Calculated properties

crystal  space group  system  method  remark  intragranular κ_lat along the a axis (grain size 100 nm) [W/m-K]  phonon thermal conductivity in the b direction inside one 100 nm grain [W/m-K]  κL along c in a single 100 nm grain [W/m-K]
Ti3Pt4Bi2Sb2  I-42m  T = 300 K  DFT (r2SCAN)  -  4.4  4.4  3.7
MgMnSbO6  P-31c  T = 600 K  r2SCAN+U  metallic, and in good metals electrons carry most of the heat; the lattice part leaves out scattering by electrons, so may be too high  2.5  2.5  1.7
BaSn2O3  Cmcm  T = 300 K  DFT (r2SCAN)  -  1.2  0.79  1.6
CeSiO4  I41/amd  at 600 K  DFT (r2SCAN)  -  4.1  4.1  5.0
GaZrSbO6  P42nm  T = 300 K  DFT (r2SCAN)  -  6.9  6.9  6.6
BaCa2Ti2H14  I4/mmm  at 300 K  DFT (r2SCAN)  -  4.7  4.7  4.5
SrPdVO5  P-1  T = 600 K  DFT (r2SCAN)  -  1.6  1.7  2.6
Ir5Sn7  I4mm  T = 600 K  DFT (r2SCAN)  metallic, and in good metals electrons carry most of the heat; by r2SCAN, their part is 12 W/(m K) at 300 K; the lattice part leaves out scattering by electrons, so may be too high  1.2  1.2  1.0